1. elementary step NH₂NH* → NHNH* + H* on F-covered Ru(0001) with 9.8 preadsorbed F atoms per nm², 1.02 nm² cell: harmonic transition-state theory on r2SCAN+rVV10//rev-vdW-DF2 (remark: the same calculation in rev-vdW-DF2 missed its lab check on clean surfaces' barriers) log10 of the forward rate constant in s⁻¹ (200 °C) -7.7, log10 of the forward rate constant in s⁻¹ (300 °C) -3.9, log10 of the forward rate constant in s⁻¹ (400 °C) -1.2, log10 of the backward rate constant in s⁻¹ (300 °C, per site at unit coverages) 2.7
2. reaction Mo(CH2CHCH2)Cp(CO)2* + O* → Mo(CH2CHCH2)(CO)2* + cyclo[CH(O)CHCHCHCH]* on Mo(110): harmonic transition-state theory on rev-vdW-DF2 (remark: this method missed its lab check on barriers; the saddle is only one stage's, and another may be higher; DFT didn't follow the whole path) log10 of the forward rate constant in s⁻¹ (200 °C, per site at unit coverages) -23.9, log10 of the forward rate constant in s⁻¹ (300 °C, per site at unit coverages) -17.5, log10 of the forward rate constant in s⁻¹ (400 °C, per site at unit coverages) -13.0, log10 of the backward rate constant in s⁻¹ (300 °C, per site at unit coverages) -8.0
3. splitting of Ir(CH₂CHCH₂)(CO)₃* into co-products Ir(CO)₃* and CH₂CHCH₂* on the (211) face of iridium: harmonic transition-state theory on r2SCAN+rVV10//rev-vdW-DF2 (remark: the same calculation in rev-vdW-DF2 missed its lab check on barriers; it probably has a faster way to split) log10 of the forward rate constant in s⁻¹ (200 °C) 9.5, log10 of the forward rate constant in s⁻¹ (300 °C) 10.1, log10 of the forward rate constant in s⁻¹ (400 °C) 10.6, log10 of the backward rate constant in s⁻¹ (300 °C, per site at unit coverages) -13.3, log10 of the reaction probability per collision from the gas (300 °C) 0.0
4. splitting of Al(CH₃)F₂* into co-products AlF₂* and CH₃* on the (211) face of rhodium: harmonic transition-state theory on RPBE//rev-vdW-DF2 log10 of the forward rate constant in s⁻¹ (200 °C) 12.4, log10 of the forward rate constant in s⁻¹ (300 °C) 12.4, log10 of the forward rate constant in s⁻¹ (400 °C) 12.4, log10 of the backward rate constant in s⁻¹ (300 °C, per site at unit coverages) 8.6, log10 of the reaction probability per collision from the gas (300 °C) 0.0